Calculated properties

NEt3 adsorbed on diamond(100)-(2×1), with one H on each dimer atom, coverage 0.99 × 10¹⁴ cm⁻², molecular state | rev-vdW-DF2//r2SCAN+rVV10 (remark: not checked against measurements) | Ead (negative values indicate attraction to the surface) -0.39 eV
HNMe2 adsorbed on hydroxylated β-Ga2O3(010), with 5.8 terminal OH and 5.8 bridging OH per nm², coverage 0.73 × 10¹⁴ cm⁻², molecular state | rev-vdW-DF2//r2SCAN+rVV10 (remark: not checked against measurements) | Ead (negative values indicate attraction to the surface) -1.10 eV
EtOH adsorbed on bare GaAs(110), coverage 0.74 per nm², intact | RPBE-D3//r2SCAN+rVV10 (remark: the same calculation in r2SCAN+rVV10 missed its lab check) | Ead (negative values indicate attraction to the surface) -0.81 eV
Al(CH3)2Br* on Al-terminated Al3Ta(110) | RPBE//rev-vdW-DF2 (remark: the same calculation in rev-vdW-DF2 missed its lab check) | adsorption energy, with more negative values meaning stronger binding -0.65 eV | ΔE_form (ref. Al(s), HBr(g), CH4(g), H2(g)) -0.40 eV
SiMe2(NMe2)2 adsorbed on α-cristobalite SiO2(101) with 2.4 OSiMe3 and 2.4 OH per nm², coverage 0.61 × 10¹⁴ cm⁻², molecular state | r2SCAN+rVV10 (remark: not checked against measurements; one of several forms of this termination) | Ead (negative values indicate attraction to the surface) -0.65 eV
atomic Br adsorbed on bare C54-TiSi2(001), areal density of adsorbates: 0.64 nm⁻² | optB88-vdW (remark: not checked against measurements; the clean slab may have lower forms; the thin slab distorts; the surface is metastable, as it has a lower form; a bond of the surface opens) | Ead (negative values indicate attraction to the surface) -3.78 eV | adsorption energy referenced to half a gas-phase Br2 molecule -2.57 eV
Cl atom adsorbed on Mo(321) at a Cl precoverage of 9.0 nm⁻², in-plane cell area 1.11 nm² | RPBE//rev-vdW-DF2 (remark: the same calculation in rev-vdW-DF2 missed its lab check on clean surfaces; the layer rearranges into a higher form than its reference, and a lower one may exist) | adsorption energy, with more negative values meaning stronger binding -2.50 eV | adsorption energy difference from the bare surface (positive if weaker) 1.78 eV
O2 adsorbed on hydroxylated monoclinic ZrO2(-111), with 4.5 bridging OH per nm², coverage 0.75 per nm², intact | r2SCAN+rVV10 (remark: not checked against measurements) | Ead (negative values indicate attraction to the surface) -0.26 eV